Calculated properties

Calculations on the point defect Va_Y^0 in LuO4Y (space group Cm, #8) with r2SCAN yield a change in net spin moment caused by a single vacancy of 3 Bohr magnetons.
Calculations on the point defect Va_N^0 in Hf3N2Sc (space group P63/mmc, #194) with r2SCAN yield a change in net spin moment caused by a single vacancy of 0.13 Bohr magnetons.